Simulation summary

According to r2SCAN, LaBi2O4Br [P4/mmm] has a cell volume per atom of 18.6 A^3/atom.
At the PBEsol level, tetragonal Ni2AlGa [P4/mmm, #123] (cell parameters taken from Pd2AlGa) shows a lowest q = 0 optical phonon frequency ν_opt (minus sign if imaginary) of 67.55 cm-1.